Computed values

Formula	Symmetry	System	Theory	Result
monoclinic HfO2	P21/c	Sr on Hf's site next to W on Hf's site, charge -1, spin 1/2, about C1 symmetry, nucleus: Hf with 7 O at 2.03 to 2.24 Å, 3.55 Å from the atom with the most spin	HSE06	local spin population from Voronoi analysis 0.001 electrons; d-orbital spin population in the atom's PAW sphere 0.001 electrons
4H-SiC	P63mc	Ru interstitial defect, 4H polytype, charge -1, spin 1/2, about C1 symmetry, nucleus: Ru with 4 C at 2.00 to 2.17 Å and 6 Si at 2.16 to 2.48 Å, part of the defect and with the most spin	PBEsol on HSE06 geometries	local spin population from Voronoi analysis 0.271 electrons